Simulation summary

When Gd on the La site in orthorhombic LaInO$_{3}$ (optimal growth conditions for forming the defect) is calculated with r²SCAN with HSE06 band edges (remark: further charges may be stable), the defect formation energy with E$_{F}$ halfway between the VBM and CBM is 0.28 eV.
When Mn on the Cu site in Cu$_{2}$In$_{2}$TeS$_{3}$ (space group C2) (optimal growth conditions for forming the defect) is calculated with r²SCAN with HSE06 band edges (remark: further charges may be stable), the defect formation energy with E$_{F}$ halfway between the VBM and CBM is 0.20 eV.
We ran r²SCAN with HSE06 band edges on O on the F site in Ba$_{2}$ZnF$_{6}$ (space group I4/mmm) (Wyckoff position 4c at (0, 0.5, 0), growth conditions giving the defect its lowest formation energy) and found that its defect formation energy with E$_{F}$ halfway between the VBM and CBM is 0.93 eV.
We ran r²SCAN with HSE06 band edges on Y on the Si site in beta-Si$_{3}$N$_{4}$ (space group P6$_{3}$/m) (optimal growth conditions for forming the defect) and found that its defect formation energy with E$_{F}$ halfway between the VBM and CBM is 3.24 eV.